aqueous conversion of [SiO2(C6H5O3)(OH)]²⁻ (tetrahedral, singlet, ligand bound by 1 phenolic O) to [Si(C6H5O3)(OH)5]²⁻ (octahedral, singlet, ligand bound by 1 phenolic O), balanced by liquid water; ligand, in any protonation state: maltolate / PBE0-D3(BJ)/SMD//B3LYP-D4 with no outer waters (remark: not checked against measurements) / standard free energy change ΔG° at 25 °C 28.7 kJ/mol
aqueous conversion of [Pb(H3SiO4)2(H2O)2] (distorted seesaw, singlet, ligand bound by 2 O, protonated at O ×6) to [Pb(H3SiO4)2(H2O)] (trigonal pyramidal, singlet, ligand bound by 2 O, protonated at O ×6), balanced by liquid water; ligand, in any protonation state: silicate / PBE0-D3(BJ)/SMD//B3LYP-D4 with no outer waters (remark: not checked against measurements) / standard free energy change ΔG° at 25 °C -11.9 kJ/mol
aqueous conversion of [Pd(SO4)2(H2O)2]²⁻ (square planar, singlet, ligand bound by 2 sulfuryl O) to [Pd(SO4)2(H2O)]²⁻ (square planar, singlet, ligand bound by 3 sulfuryl O), balanced by liquid water; ligand, in any protonation state: sulfate / ωB97M-V/SMD//B3LYP-D4 with 12 explicit outer waters and a learned potential's vibrations (remark: not checked against measurements; unsure by about 10 kJ/mol) / standard free energy change ΔG° at 25 °C 9.0 kJ/mol
aqueous conversion of [Co(C7H5O2)(H2O)5]⁺ (octahedral, quartet, ligand bound by 1 carboxyl O) to [Co(C7H5O2)(H2O)4]⁺ (octahedral, quartet, ligand bound by 2 carboxyl O), balanced by liquid water; ligand, in any protonation state: benzoate / ωB97M-V/SMD//B3LYP-D4 with 12 explicit outer waters and a learned potential's vibrations (remark: not checked against measurements; unsure by about 10 kJ/mol) / standard free energy change ΔG° at 25 °C 8.0 kJ/mol